Computed values

Calculations on Y₂MgGe₂ in #127 with r²SCAN yield a ρ of 5.16 g/cm³, an E_hull (compound itself excluded from the hull) of -26 meV atom⁻¹, a cohesive energy of the solid of 4.42 eV atom⁻¹ and an electronic DOS g(E_F) of 0.25 per eV per atom. Calculations on KYO₂ in #166 with r²SCAN yield a ρ of 4.15 g/cm³, an E_hull (compound itself excluded from the hull) of -141 meV atom⁻¹ and a cohesive energy of the solid of 5.68 eV atom⁻¹. With r²SCAN+rVV10, we obtain for Tl2CdO2Cl4 in P21/m a ρ of 5.73 g/cm³, an E_hull (compound itself excluded from the hull) of 15 meV atom⁻¹ and a cohesive energy of the solid of 2.94 eV atom⁻¹. Calculations on cubic spinel zinc germanate with r²SCAN yield a ρ of 6.15 g/cm³, an E_hull (compound itself excluded from the hull) of 44 meV atom⁻¹ and a cohesive energy of the solid of 4.31 eV atom⁻¹. Experimentally, Zn2GeO4 (R-3) has a density of 4.823 g/cm³. Calculations on BaPd₂Si in #62 with r²SCAN yield a ρ of 6.76 g/cm³, an E_hull (compound itself excluded from the hull) of 4 meV atom⁻¹, a cohesive energy of the solid of 4.48 eV atom⁻¹ and an electronic DOS g(E_F) of 0.28 per eV per atom. Calculations on Gd₅Ru₂P₅ in #139 with r²SCAN yield a ρ of 7.35 g/cm³, an E_hull (compound itself excluded from the hull) of 57 meV atom⁻¹, a cohesive energy of the solid of 5.57 eV atom⁻¹ and an electronic DOS g(E_F) of 0.35 per eV per atom. Calculations on LuSnSbO₆ in #33 with r²SCAN yield a ρ of 7.82 g/cm³, an E_hull (compound itself excluded from the hull) of 11 meV atom⁻¹ and a cohesive energy of the solid of 5.37 eV atom⁻¹. With GGA-PBE, we obtain for CsNi₂Cu₂Se₂ in #65 a ρ of 6.31 g/cm³, an E_hull (compound itself excluded from the hull) of 75 meV atom⁻¹, a cohesive energy of the solid of 3.57 eV atom⁻¹ and an electronic DOS g(E_F) of 0.53 per eV per atom. Calculations on Ba₂MgB₆O₁₂ in #148 with r²SCAN+rVV10 yield a ρ of 3.92 g/cm³, an E_hull (compound itself excluded from the hull) of 11 meV atom⁻¹ and a cohesive energy of the solid of 6.63 eV atom⁻¹. Calculations on La₂Ir₂Al in #64 with r²SCAN yield a ρ of 10.25 g/cm³, an E_hull (compound itself excluded from the hull) of 31 meV atom⁻¹, a cohesive energy of the solid of 5.99 eV atom⁻¹ and an electronic DOS g(E_F) of 0.79 per eV per atom. Calculations on α-BaZn₂As₂ in #62 with r²SCAN yield a ρ of 5.99 g/cm³, an E_hull (compound itself excluded from the hull) of -113 meV atom⁻¹ and a cohesive energy of the solid of 2.98 eV atom⁻¹. With r²SCAN+rVV10, we obtain for AgCuI2 in I-42d a ρ of 5.81 g/cm³, an E_hull (compound itself excluded from the hull) of 26 meV atom⁻¹ and a cohesive energy of the solid of 2.76 eV atom⁻¹. Calculations on Ti₂WAl₂C₄ in #166 with r²SCAN yield a ρ of 6.32 g/cm³, an E_hull (compound itself excluded from the hull) of 104 meV atom⁻¹, a cohesive energy of the solid of 6.57 eV atom⁻¹ and an electronic DOS g(E_F) of 0.23 per eV per atom. Calculations on Zn₂SnS₄ in #82 with r²SCAN+rVV10 yield a ρ of 4.09 g/cm³ and a cohesive energy of the solid of 3.46 eV atom⁻¹. With r²SCAN+rVV10, we obtain for HfNbSe in P4/nmm a ρ of 9.70 g/cm³, an E_hull (compound itself excluded from the hull) of 15 meV atom⁻¹, a cohesive energy of the solid of 6.29 eV atom⁻¹ and an electronic DOS g(E_F) of 0.56 per eV per atom. Calculations on KLuTiO₄ in #62 with r²SCAN yield a ρ of 5.12 g/cm³, an E_hull (compound itself excluded from the hull) of 54 meV atom⁻¹ and a cohesive energy of the solid of 6.23 eV atom⁻¹.